DFT results

Compound & Space group & Functional & ρ_calc [g/cm^3] & Decomposition energy (negative if stable) [meV atom⁻¹] & Cohesive energy Ec [eV/atom] & DOS at EF [per eV per atom] \\
\hline
GdPtAl & Pnma & r2SCAN meta-GGA & 10.51 & -68 & 5.61 & 0.46 \\